Simulation summary

Formula, Symmetry, Method, Remark, Result
GaMo4Se8, F-43m, r2SCAN, has imaginary modes, largest imaginary phonon frequency -127 cm-1
FeInCrF6, "C2, no. 5", r2SCAN+U, has imaginary modes, largest imaginary phonon frequency -90 cm-1; phonon cut-off frequency ν_max 572 cm-1; highest zone-center longitudinal optical phonon frequency 568 cm-1